Formula	Symmetry	System	Method	Remark	Result	measured
TiNiGe2	Pmn21	(100) surface, 7.7 Å film	MACE-MPA-0 (machine-learned potential)	-	surface energy γ 1.24 J m-2	-
BiSbTe3	-	Se substituting for Te (next to 2 Bi and 1 Sb) in a sheet, 1 in 12	optB88-vdW	-	calculated largest energy gap near the Fermi level 0.871 eV; calculated E_gap (HOMO-LUMO) 0.871 eV	-
silver palladium hydride (Ag2PdH4)	I4/mmm, no. 139	-	r²SCAN	-	calculated energy band gap 0.00 eV	-
Pd-Au-Sn compound PdAuSn8	C2, no. 5	-	r²SCAN	-	average DOS within approximately ±0.4 eV of the Fermi level 0.368 states/eV per atom	-
CaC2	I4/mmm	(001) surface, 12.7 Å film	r²SCAN	-	electron affinity χ 4.31 eV	-
wurtzite zinc sulfide(10-10) surface	-	13.1-Å-thick slab	PBE	-	electron affinity χ 3.64 eV	ZnS (zincblende, F-43m): electron affinity = 3.9 eV
Cd5HgS3Te3	Pm	neutral Te vacancy (site 2 of 3), 24-atom cell, from the pure elements	PBE+D3	doubtful: it includes the strain energy of another functional's geometry	formation energy 2.65 eV	-
Al4AsP3	P-43m, no. 215	-	PBE	-	hole effective mass (harmonic mean over directions) 0.319 mₑ	-
lanthanum yttrium vanadium oxide (LaYV2O8)	I-4m2, no. 119	(100) surface, 7.3-Å-thick slab	PBE	-	electron affinity χ 4.03 eV	-
In3GaSe3S	P3m1	-	HSE06@PBE	-	calculated energy band gap 1.06 eV	-
Mo4S3Se4Te	P3m1	neutral S vacancy (site 1 of 3), 36-atom cell, from the pure elements	PET-OMat-S (machine-learned potential)	doubtful: it includes the strain energy of another functional's geometry	formation energy 3.02 eV	-
Pt4SeS7	P3m1, no. 156	2D sheet, 1L	PBE+D3(BJ)	doubtful	valence band maximum below the vacuum level 6.30 eV	-
AuBe5-type ZrNi5	F-43m	-	PW91	doubtful	average DOS within approximately ±0.4 eV of the Fermi level 1.085 states/eV per atom; spin polarisation near the Fermi level -6.64 %	-
magnesium beryllium arsenide (MgBe2As2)	P-3m1, no. 164	-	r²SCAN	-	cell volume per atom 15.9 Å^3/atom	-
tantalum niobium carbide (Ta3NbC4)	P4/mmm, no. 123	(110) surface, 9.0-Å-thick slab	PBE	-	average DOS within approximately ±0.2 eV of the Fermi level 0.364 states/eV per atom	-
WC-type niobium nitride	P-6m2, no. 187	neutral C interstitial defect (C_i), calculated in a cell of 36 atoms	PBEsol	-	displacement d_max of the most displaced host atom 0.811 Å	-
cadmium mercury telluride (Cd3HgTe4)	P-43m, no. 215	-	PBEsol	-	cell volume per atom 34.5 Å^3/atom	-
monoclinic Li2ZrO3	C2/c	-	PBE	-	cell volume per atom 10.4 Å^3/atom	-
tin silicide (SnSi2)	Imm2, no. 44	(010) surface, H-passivated thin film, t = 18.6 Å	PBEsol	doubtful: it includes the strain energy of another functional's geometry	γ (relative to bulk and molecular H2) 0.327 J m-2	-
strontium calcium titanium oxide (SrCaTi2O6)	I-42m, no. 121	neutral Sr on the Ca site (SrCa), 40 atoms per supercell, pure elements as reference	PBE	-	formation energy -0.05 eV	-
Mg2CdPAs	P3m1, no. 156	substitutional In on the Cd site (InCd), 1/6 substitution	PBE	-	substitutional energy 0.55 eV	-
SnGe4SeTe4	R3m	(11-20) surface, 8.4 Å film	PET-OMAD-S (machine-learned potential)	-	surface energy γ 0.30 J m-2	-
Ta2Nb4HgSn	Pm	-	PBE	-	average DOS within approximately ±0.4 eV of the Fermi level 1.229 states/eV per atom; excess enthalpy over a mechanical mixture of Pm-3 Nb6HgSn and Pm-3 Ta6HgSn -1.812 meV/atom	-
Ti-Ni-Cu-Zn compound TiNiCuZn	P4mm, no. 99	(110) surface, 4.3-Å-thick slab	PET-OMat-S (machine-learned potential)	-	surface energy γ 1.35 J m-2	-